compound & symmetry & system & method & result & observed \\
\hline
TiBr$_2$F$_2$ & I4/mmm & - & r2SCAN+D4 & net magnetization 0.00 μ_B/atom & - \\
HgU$_2$O$_7$ & R3m & - & DFT-HSE06 & calculated E$_g$ 3.13 eV & - \\
PbHg$_2$I$_6$ & P1 & - & r2SCAN+rVV10 & E$_{nonpolar}$ − E$_{polar}$ -4.3 meV atom⁻¹; ferroelectric switching barrier 3.9 meV atom⁻¹ & - \\
MgZr$_2$CF$_4$ & P-3m1 & - & r2SCAN+rVV10 & ΔE$_f$ -2.94 eV per atom & - \\
α-LiAlO$_2$ & - & gap: HSE06, wavelength: 589, thickness: 500 & an independent-particle absorption spectrum (r2SCAN, shifted to HSE06's gap) & calculated blueshift of the optical absorption onset from the electronic band gap 0.11 eV; polarization-dependent absorption edge shift 0.03 eV; absorption coefficient at 589 nm 0.00 per μm; photovoltaic efficiency limit for an absorber thickness of 500 nm 0.0 %; n(589 nm) 1.68; Δn at 589 nm 0.020 & LiAlO2 (orthorhombic, Pna21): refractive index 1.615 (at 589 nm, greatest principal value) \\
Th2(CN2)N2 & Cmce & - & DFT-PBEsol & net magnetization 0.00 μ_B/atom & - \\
Li$_{13}$Sn$_5$ & P-3m1 & - & DFT-r2SCAN & net magnetization 0.00 μ_B/atom & - \\
MgCoGe & P4/nmm & - & DFT-r2SCAN & ΔE$_f$ -0.21 eV per atom & - \\
ScHfSb & I4/mmm & - & DFT-r2SCAN & cell volume per atom 22.7 Å3/atom & - \\
AgNbO$_3$ & Pm-3m & - & a calculation of effective masses (r2SCAN on HSE06's structure, without spin-orbit coupling) & effective hole mass m$_h$* along the direction of smallest mass 1.84 mₑ; highest hole effective mass in any crystal direction 1.84 mₑ; energy separation to the next band at the valence band maximum 0.58 eV; minimum energy separation to the next conduction band for states near the CBM 0.91 eV; minimum energy spacing between the highest and second-highest valence bands near the band edge 0.33 eV & - \\
CaAl$_2$Te$_4$ & I422 & - & r2SCAN+rVV10 & cell volume per atom 31.3 Å3/atom & - \\
ordered Sn$_{0.5}$Ge$_{0.5}$F$_2$ & Aem2 & - & rev-vdW-DF2 & ΔE$_f$ -2.28 eV per atom & - \\
BaSbO$_3$ & R-3 & - & r2SCAN, of the electrons alone, at long wavelengths & birefringence δ 0.019; refractive index (RI) 2.447 & - \\
GaMo$_3$Te$_3$ & P6$_3$/m & - & DFT-r2SCAN & net magnetization 0.00 μ_B/atom & - \\
Heusler LuPd$_2$In & Fm-3m & - & DFT-PBEsol & net magnetization 0.00 μ_B/atom & - \\
CuMg$_2$I$_5$ & Cmcm & - & r2SCAN+rVV10 & calculated E$_g$ 2.69 eV & - \\